Calculated properties

r2SCAN gives C at the Σ5 (210)[001] symmetric tilt grain boundary of Cu (fcc) (interstitial site, solute coverage 1.17 atoms/nm²) a nearest-neighbor C-Cu distance (shortest) of 2.05 Å, a C solute Bader net charge of -0.99 e and a normal expansion relative to the clean grain boundary of 0.04 Å.